crystal & space group & case & method & remark & result \\
\hline
Sr5Ir3O12 & P-62m & neutral O vacancy, site 3f at 0.79 0 0, O-rich & r²SCAN & - & unrelaxed formation energy 3.81 eV; change of net moment 0.3 μB \\
boron monoarsenide (BAs) & - & Mn hopping between interstitial positions, zinc-blende, neutral, unpaired electrons: 3 & HSE & this method missed its lab check & migration barrier (in all three dimensions) 1.81 eV \\
Sr2Rh & Fm-3m & (100) surface, ending in half a plane of Rh over 2 Sr & r²SCAN & - & work function 3.3 eV \\
Nb4MoSb4 & I4/m & (310) surface, ending in Sb (out of NbSb) over Nb, Sb, Nb (out of NbSb) and Mo & r²SCAN & - & surface energy 0.9 J/m2 \\
C10H4O4Pb (100) surface & P-1 & terminated by PbO (out of PbCO3) over a half-occupied layer of H, C, O, CO2 (out of PbCO3) and 2 C & r2SCAN+rVV10 & - & tensile surface stress averaged over directions 0.1 N/m \\
hexagonal barium aluminum oxide & P63 & O monovacancy, 6c lattice site at (0.18, 0.68, 0.74) in reduced coordinates & HSE & further charges may be stable & transition level above valence band (+2/0) 3.13 eV; transition level below conduction band (+2/0) 2.68 eV \\
BaSrNiCu & R3m & - & r2SCAN+rVV10 & - & nearest neighbours (Ni–Cu) 2.44 Å; nearest neighbours (Sr–Cu) 3.11 Å; nearest neighbours (Ba–Ni) 3.20 Å \\
molybdenum monophosphide (MoP) & P-6m2 & dilute Sr dopant & r²SCAN & it replaces Mo & heat of solution at saturation 4.63 eV; change of volume 17.3 Å³ per solute atom \\
C7H7KO6S (001) surface & P-1 & terminated by 2 O over K, from the bulk band edges & r2SCAN+rVV10 & - & ionization energy 6.4 eV \\
AlSnSbO6 & P-31c & Al monovacancy & r2SCAN with HSE06 band edges & further charges may be stable & unpaired electrons (charge +2) 1; unpaired electrons (charge +1) 2; unpaired electrons (charge 0) 1; unpaired electrons (charge -1) 0.00; unpaired electrons (charge -2) 1; unpaired electrons (charge -3) 0.00 \\
hexagonal rubidium magnesium trifluoride & P63/mmc & Ba-on-Rb substitution, 2b site (0, 0, 0.25) & r2SCAN with HSE06 band edges & further charges may be stable & emission width at 300 K (hole capture at charge 0) 0.75 eV \\
SrRhTeO6 (10-12) surface & P-31c & terminated by 4 O over RhTe & r²SCAN & - & work function 5.5 eV \\